Computed values

triclinic AgRuBrCl₆ (P1) was studied in r2SCAN+rVV10, where its electron effective mass m* along a direction tilted 22° from the reciprocal axis b* equals 1.2 mₑ, its electron effective mass along a direction 11° from [100] equals 3.1 mₑ and its electron effective mass in a direction tilted 14 degrees from the perpendicular to the ab plane equals 7.5 mₑ.
Within r2SCAN+U, tetragonal CaTaWO₆ (P4₂nm) is found to have an in-plane electron effective mass m*ab of 4.1 mₑ and an electron m* (∥ c) of 1.4 mₑ.
Within r2SCAN+U, tetragonal NiV₂O₆ (P4₂/mnm) is found to have an in-plane electron effective mass m*ab of 2.6 mₑ and an electron m* (∥ c) of 1.0 mₑ.
Ba6As2SeS (P21/c) was studied in r2SCAN+rVV10, where its me* (15° from [001]) equals 2.8 mₑ, its conduction-band effective mass 15° off the bc-plane normal equals 6.8 mₑ and its b-axis electron effective mass equals 7.1 mₑ.
Within r2SCAN+rVV10, monoclinic Ba₄AsI₅ (C2/m) is found to have a b-axis electron effective mass of 0.37 mₑ, an electron m* (∥ c) of 0.43 mₑ and an electron effective mass m* parallel to the reciprocal axis a* of 2.4 mₑ.
tetragonal Fr₂PoBr₂Cl₄ (I4/mmm) was studied in r2SCAN+rVV10, where its in-plane electron effective mass m*ab equals 0.74 mₑ and its electron m* (∥ c) equals 0.43 mₑ.
Within r2SCAN, monoclinic K₂Er₄Cu₄S₉ (C2/m) is found to have a b-axis electron effective mass of 0.29 mₑ and an effective electron mass in the a direction of 1.0 mₑ.
triclinic Rb₂Pu₃AsO₁₂ (P1) was studied in r2SCAN, where its electron mass 10° off the [1−10] direction equals 3.2 mₑ, its me* (16° from [001]) equals 11 mₑ and its electron mass 18° off the [11−1] direction equals 20 mₑ.
Within r2SCAN+rVV10, monoclinic K₃YSc₂Se₆ (C2/m) is found to have a b-axis electron effective mass of 0.59 mₑ, an electron effective mass along a direction 3° from [100] of 0.61 mₑ and an electron effective mass in a direction tilted 3 degrees from the perpendicular to the ab plane of 1.0 mₑ.
Within r2SCAN+U+rVV10, RbScVBr6 (P-31c) is found to have an in-plane electron effective mass m*ab of 22 mₑ.
Within r2SCAN, monoclinic Ca₂Ti₂SnO₈ (C2/m) is found to have a b-axis electron effective mass of 1.1 mₑ, an electron effective mass along a direction 4° from [100] of 6.5 mₑ and an electron effective mass in a direction tilted 4 degrees from the perpendicular to the ab plane of 40 mₑ.
Li3RuO4 (P2/c) was studied in r2SCAN, where its electron effective mass along a direction 2° from [100] equals 8.1 mₑ, its b-axis electron effective mass equals 13 mₑ and its electron effective mass in a direction tilted 2 degrees from the perpendicular to the ab plane equals 14 mₑ.
Within r2SCAN+rVV10, monoclinic C₁₀H₁₄FN₅O₅ (P2₁) is found to have an effective electron mass in the a direction of 8.2 mₑ and a b-axis electron effective mass of 12 mₑ.
ZnTcF6 (R-3) was studied in r2SCAN, where its in-plane electron effective mass m*ab equals 5.9 mₑ and its electron m* (∥ c) equals 8.5 mₑ.
Within r2SCAN, monoclinic ordered Sr₀.₇₅Ca₀.₂₅HfO₃ (Pm) is found to have a conduction-band effective mass along the [10−1] axis of 0.53 mₑ, a b-axis electron effective mass of 0.55 mₑ and a conduction-band effective mass along the [101] axis of 2.3 mₑ.
Within r2SCAN, rhombohedral ordered Mg₀.₂₅Cd₀.₇₅CO₃ (R-3) is found to have an in-plane electron effective mass m*ab of 0.50 mₑ and an electron m* (∥ c) of 3.2 mₑ.